r²SCAN gives MoPt₂Cu (P4/mmm, tetragonal) a cell length a of 2.757 angstrom, a c of 7.512 angstrom, a density ρ of 15.98 g/cc and an average nearest-neighbor distance ⟨dNN⟩ of 2.689 angstrom.